{"compound": "BiSb3S2Te4", "space_group": "Pm", "method": "PET-OMat-S+D3(BJ) (machine-learned potential)", "formation energy [eV/atom]": -0.20}
{"compound": "CaPtP", "space_group": "Pmc21", "method": "HSE", "remark": "doubtful: it includes the strain energy of another functional's geometry", "formation energy [eV/atom]": -1.29}
{"compound": "tetragonal MnFe2Al", "space_group": "I4/mmm", "method": "MS1", "remark": "doubtful: the cells may be in different spin or electronic states, so their differences needn't come from the stated change", "maximum local spin moment [Bohr magnetons]": 2.103}
{"compound": "CsNO2", "space_group": "P3121", "method": "HSE", "calculated largest gap near EF [eV]": 4.381, "calculated energy gap between occupied and unoccupied states [eV]": 4.381}
{"compound": "Sr2PtZn", "space_group": "Amm2", "system": "(010) surface, 4.4 Å film", "method": "PET-MAD-S 1.6 (machine-learned potential)", "E_surf [J/m²]": 0.56}
{"compound": "WCoPt2", "space_group": "I4/mmm", "method": "DFT-LDA", "remark": "doubtful: it includes the strain energy of another functional's geometry", "formation energy [eV/atom]": -0.20}
{"compound": "(11-20) hexagonal BaHfAu2Ga2 surface", "space_group": "P-6m2", "system": "8.9 Å film", "method": "GGA-PBEsol", "E_surf [J/m²]": 1.31}
{"compound": "Mn2Au3", "space_group": "Fmmm", "system": "neutral Au vacancy (10-fold site), 30-atom cell", "method": "r²SCAN", "DOS within ~0.4 eV of EF [states/eV per atom]": 0.396, "net spin magnetisation per cell [Bohr magnetons]": 0.000, "maximum local spin moment [Bohr magnetons]": 4.154}
{"compound": "SrCuO6I", "space_group": "P312", "system": "neutral H interstitial, 27-atom cell, from the pure elements", "method": "r2SCAN+D3(BJ)-ATM", "formation enthalpy [eV]": -0.78}
{"compound": "monoclinic CaMg3Zn8", "space_group": "Cm", "system": "point defect V_Mg (q = 0) (next to 4 Mg and 12 Zn), 36-atom cell, from the pure elements", "method": "GGA-PBEsol", "formation enthalpy [eV]": 1.10}
{"compound": "orthorhombic Mg5Y3", "space_group": "Cmmm", "system": "point defect Mg_i (q = 0), 32-atom cell", "method": "AM05", "DOS within ~0.4 eV of EF [states/eV per atom]": 0.810}
{"compound": "(010) monoclinic Ba2ThCu2Se5 surface", "space_group": "C2/m", "system": "4.2 Å film", "method": "r2SCAN+D3(BJ)-ATM", "calculated direct gap Eg,dir [eV]": 1.991}